B3LYP-D4/C-PCM predicts that the third saddle point on the path by which HF cleaves the Si–N bond of the silicon nitride model compound SiF$_3$-N(SiH$_3$)$_2$ in water (4 further explicit waters, etchant at 1 mol/L, associative path; at this point: Si-O forms) has an internuclear distance of the scissile Si–N bond to the leaving group of 1.953 Å, an imaginary frequency magnitude of 80 cm-1, an interatomic distance r(Si-O) for the developing bond of 3.045 Å and a ∠(incoming group···central atom–leaving group) of 86 degrees.
HSE06 hybrid DFT predicts that Sn substituting for Hf in hafnon (HfSiO$_4$) (charge +1, spin 1/2, about C1 symmetry, nucleus: Si with 4 O at 1.60 to 1.66 Å, 1.66 Å from the atom with the most spin) (remark: the isotropic part lacks core polarization) has a ²⁹Si isotropic hyperfine coupling constant of 21.6 MHz and an axial component b of the ²⁹Si hyperfine tensor (A∥ = a + 2b) of -0.88 MHz.
harmonic transition-state theory on optB88-vdW//rev-vdW-DF2 gives RuOF$_4$* + Al* → RuOF$_3$* + AlF* over Ru(0001) at an Al precoverage of 13.8 per nm² (surface cell area 1.02 nm²) (remark: the same calculation in rev-vdW-DF2 missed its lab check on clean surfaces' barriers; an adsorbed state may be short-lived; it may split as it lands; the surface itself rearranges; the barrier may be too high, as the path starts above the reactants' lowest state; the barrier may be too low, as DFT didn't follow the whole path; may be too fast, as any rise to the separated fragments isn't counted) a log10(k$_f$/s⁻¹) at 200 °C, per site at unit coverages of 0.7, a log10(k$_f$/s⁻¹) at 300 °C, per site at unit coverages of 3.0 and a log10(k$_f$/s⁻¹) at 400 °C, per site at unit coverages of 4.5.
optB88-vdW//rev-vdW-DF2 gives the reaction Ti(CH3)2Cp2(g) + Si2H6(g) → TiSi2(s) + 4 CH3CCH(g) + 3 H2(g) (remark: this method missed its lab check, putting depositions too far uphill) a reaction energy from total electronic energies of 5.98 eV, a reaction free energy ΔG(T = 200 °C, p$_i$ = 1 bar for each gas) of 2.03 eV, a reaction free energy ΔG(T = 300 °C, p$_i$ = 1 bar for each gas) of 1.29 eV and a reaction free energy ΔG(T = 400 °C, p$_i$ = 1 bar for each gas) of 0.54 eV.
r2SCAN with half a core hole gives an O atom (neighbours Zn at 1.94 Å (which has 4 O), Zn at 1.99 Å (4 O), Zn at 2.10 Å (5 O), In at 2.15 Å (6 O); 3.1 Å from the defect) at an O vacancy (charge +2; the missing O was bonded to 4 Zn; nearest metals Zn at 2.2 Å, Zn at 2.2 Å, Zn at 2.3 Å, Zn at 2.6 Å and In at 2.9 Å) in amorphous indium zinc oxide with an atomic In:Zn ratio of 1:5 (broadening width 1 eV, energies corrected to reproduce the experimental peak in ZnO) (remark: not checked against measurements; a learned potential made the glass) an O K-edge σ$_{abs}$ at peak 1 of 2 of 1.13 Mb and an O K-edge XAS peak cross-section (peak 2 of 2) of 0.79 Mb.
LAK on r2SCAN geometries gives an In atom (bonded to 6 O; 3.73 Å from the defect) at an O vacancy holding one H (charge -1; as H on metal; the missing O was bonded to 1 Ga and 3 Zn; nearest metals Zn at 1.7 Å, Ga at 2.1 Å, Zn at 2.5 Å, Zn at 2.8 Å and In at 2.8 Å) in amorphous In-Ga-Zn oxide (In:Ga:Zn = 2:1:2) (remark: such values missed their lab check, which had only other elements; a learned potential made the glass; it may ionize in a larger cell; metals trap two of the electrons, and in HSE06 such forms are almost never as stable as charge +1) a C_Q (e²qQ/h) of ¹¹⁵In of 200 MHz.
ωB97M-V/C-PCM//B3LYP-D4 predicts that Si–O bond cleavage in Si(OH)$_2$F-OSiH$_3$ (a cluster model of SiO$_2$) by HF in aqueous solution (associative attack at 1 molar etchant, with 2 more water molecules included explicitly) (remark: this method missed its lab check) has a Gibbs free energy of the product complex relative to the separated reactants at 25 °C of 16.1 kJ/mol.
rev-vdW-DF2 gives the reaction Mo(C6H6)* → Mo(cyclo[CCHCHCHCHCH])* + H* on Mo/Si-terminated tetragonal MoSi2(110) (remark: this method missed its lab check) a forward activation barrier from the adsorbed reactant of 1.02 eV.
r2SCAN meta-GGA gives a P self-interstitial in InP (M$_{tot}$ = 0 μ_B at q = +1, M$_{tot}$ = 1 μ_B at q = 0) (remark: this method missed its lab check) a trap level E$_t$ − E$_v$ (+1/0) of 0.73 eV and a trap depth E$_c$ − E$_t$ (+1/0) of 0.30 eV.
PBE0-D3(BJ)//ωB97X-D3(BJ) predicts that the gas-phase reaction WF6 + Si(NH2)(OSiH3)3 → W(NH2)F5 + SiF(OSiH3)3 (second reactant: a molecular model of an amino group on oxide; surface modeled: silicon oxynitride) (remark: not checked against measurements; DFT didn't confirm the whole path) has a TS enthalpy at 298 K relative to separated reactants (singlet pathway, step 1 of 2) of 32.3 kJ/mol.
DD-PBE0 on HSE06 geometries gives a complex of La substituting for Zr and an O vacancy defect in ordered Hf$_{0.5}$Zr$_{0.5}$O$_2$ [Pc] (polar orthorhombic phase, Hf and Zr in alternate (001) planes, charge 0, spin 1/2, on the O site with 1 Hf and 2 Zr at a mean 2.11 Å, about C1 symmetry, nucleus: Zr with 6 O at 2.02 to 2.24 Å, 3.58 Å from the atom with the most spin) (remark: the isotropic part lacks core polarization) an anisotropic component (A∥ − A$_{iso}$)/2 of the ⁹¹Zr hyperfine tensor of -11.5 MHz.
r2SCAN meta-GGA gives a complex of C substituting for S and C substituting for S in 2H-WS$_2$ (2H polytype, at the measured lattice, charge -1, D3h symmetry, atom: the other of the defect's two C, with 1 C and 3 W as neighbours) an on-site force constant along the stiffest axis (all other atoms fixed) of 21.5 eV/Å², an on-site force constant along the intermediate principal axis (all other atoms fixed) of 21.2 eV/Å² and a minimum principal value of the onsite force-constant tensor Φ$_{ii}$ (all other atoms clamped) of 15.3 eV/Å².